According to r²SCAN+rVV10, LaSe2 (P2_1/c) has a ∂Eg/∂p of -56.6 meV/GPa, a calculated hydrostatic deformation potential of the gap (dE_g/dlnV) of 3.86 eV, a calculated dE_g^dir/d ln V of 3.30 eV and a bulk modulus of 68.2 GPa.
At the r²SCAN+rVV10 level, C10H18N2O2 (P-1) shows a ∂Eg/∂p of -53.0 meV/GPa, a calculated hydrostatic deformation potential of the gap (dE_g/dlnV) of 0.51 eV, a calculated dE_g^dir/d ln V of 1.00 eV and a bulk modulus of 9.6 GPa.
According to DFT-r2SCAN, In2IrMgO6 (R3) has a ∂Eg/∂p of -7.9 meV/GPa, a calculated hydrostatic deformation potential of the gap (dE_g/dlnV) of 1.28 eV, a calculated dE_g^dir/d ln V of 1.01 eV, a logarithmic derivative of the magnetic moment with respect to volume of 0.18 and a bulk modulus of 162 GPa.
According to r²SCAN+U+rVV10, C2H7Cl2MnNO2 (C2/c) has a ∂Eg/∂p of -85.1 meV/GPa, a calculated hydrostatic deformation potential of the gap (dE_g/dlnV) of 1.99 eV, a calculated dE_g^dir/d ln V of 1.99 eV, a logarithmic derivative of the magnetic moment with respect to volume of 0.03 and a bulk modulus of 23.4 GPa.
At the r²SCAN+rVV10 level, Sb4Sr5 (Cmce) shows a ∂Eg/∂p of -40.2 meV/GPa, a calculated hydrostatic deformation potential of the gap (dE_g/dlnV) of 1.46 eV, a calculated dE_g^dir/d ln V of 0.96 eV and a bulk modulus of 36.4 GPa.
According to r²SCAN+U, K2Fe(SO4)2·6H2O (P2_1/c) has a ∂Eg/∂p of 3.8 meV/GPa, a calculated hydrostatic deformation potential of the gap (dE_g/dlnV) of -0.10 eV, a calculated dE_g^dir/d ln V of -0.09 eV, a logarithmic derivative of the magnetic moment with respect to volume of 0.00 and a bulk modulus of 26.9 GPa.
At the DFT-r2SCAN level, AlLuO3 (R-3c) shows a ∂Eg/∂p of 36.4 meV/GPa, a calculated hydrostatic deformation potential of the gap (dE_g/dlnV) of -7.84 eV, a calculated dE_g^dir/d ln V of -7.84 eV and a bulk modulus of 215 GPa.
At the DFT-r2SCAN level, BeF4K2 (Pnma) shows a ∂Eg/∂p of 181 meV/GPa, a calculated hydrostatic deformation potential of the gap (dE_g/dlnV) of -6.45 eV, a calculated dE_g^dir/d ln V of -6.45 eV and a bulk modulus of 35.6 GPa.